TASK predicts that interstitial O near the interfaces of the HfO2/SiO2 stack on Si(110) (d = 0.7 Å into a-SiO2 from interface #1, Si(110) (upper face)/SiO2, CN = 2 (to Si) for q = 0, CN = 2 (to Si) for q = -2) (remark: one site in one model; shallow levels aren't counted; the defect moves or rebonds away from this site) has a stable charge across the gap of Si of 0.00 e.
HISS predicts that an O dangling bond (backed by one Si) with Cl in place of the O near the interface of SiO2 on Si(110) (5.8 Å from interface 1 on the amorphous SiO2 side) (remark: one site in one model; shallow levels aren't counted) has a stable charge across the gap of Si of 0.00 e.
r2SCAN predicts that the Si₂N dangling-bond center near the Si(001)–Si3N4 interface after F addition (4.4 Å from interface 1 on the amorphous Si3N4 side) (remark: one site in one model; shallow levels aren't counted; a lower structure may be missing) has a stable charge across the gap of Si of 0.00 e.
r2SCAN gives an O vacancy with added 2 F near the interface of Si4O5N2 on Si(001) (4.7 Å into the amorphous Si4O5N2 from interface 1) (remark: one site in one model; shallow levels aren't counted; its depth differs with its charge) a stable charge across the gap of Si of 0.00 e.
r2SCAN predicts that Zr on Si's site near the interface of Hf0.5Zr0.5O2/SiO2 on Si(001) (interface no. 4, lower (001) face of Si/amorphous SiO2, 2.5 Å from the interface into the SiO2, site coordinated by 4 O) (remark: one site in one model; shallow levels aren't counted) has a stable charge across the gap of Si of 0.00 e.